DFT results

With r²SCAN on HSE06 geometries, we obtain for iron at an interstitial site complexed with hydrogen at an interstitial site in c-Si (charge 0, spin 3/2, about Cs symmetry, nucleus: Si with 3 Si at 2.36 to 2.42 Å and 1 Fe at 2.44 Å, 2.44 Å from the atom with the most spin) (remark: the isotropic part lacks core polarization) an isotropic ²⁹Si hyperfine coupling a of -31.8 MHz and an axial ²⁹Si hyperfine coupling b (A∥ = a + 2b) of -6.61 MHz.